| Crystal | Space group | Case | Theory | Remark | Result |
|---|---|---|---|---|---|
| amorphous InGaZnO4 (cooled at 3 K/ps) | - | O atom (bonded to 3 In and 1 Zn at 2.02 to 2.35 Å), defect-free, quenched sample 1 | HSE06 on r2SCAN geometries | such values missed their lab check; a learned potential made the glass | ¹⁷O NMR quadrupolar coupling parameter C_Q -1.85 MHz |
| α-cristobalite SiO2(101) surface with 4.9 single silanol groups per nm² | - | band of the Si-O stretch of OH bonded to Si (mixed with the bend of OH bonded to Si; motion of the slab's own bonds; 3 modes per cell) at the reacting site before the step O-H* + SiMe2(NMe2)2 → O-SiMe2(NMe2)* + HNMe2, 1.6 nm² cell | r2SCAN+rVV10 | not checked against measurements | IR band intensity per simulation cell (electric field along the surface normal) 300 km/mol |
| fcc-Ir(111)/Si/fcc-Ir(111) with an interfacial Si areal density of 6.9 nm⁻² | - | listed from the bottom up, close-packed rows parallel, the two leads aligned | LAK + Landauer transport | the same calculation in r2SCAN missed its lab check on sharp joins of pure metals; an idealized interface | area-normalized resistance 0.669 fΩ m²; mean electron reflectance 55.4 %; specific Landauer conductance (per unit area) 0.8290 ×10¹⁵ S/m² |
| monoclinic HfO2 | P21/c | interstitial Mo, net spin 2 μB at charge +4 and 1 μB at charge +3 | r2SCAN meta-GGA | the spin is unsure; an unsure charge correction; this method missed its lab check | ε(+3/+4) − E_v 1.29 eV; E_c − ε(+3/+4) 3.29 eV |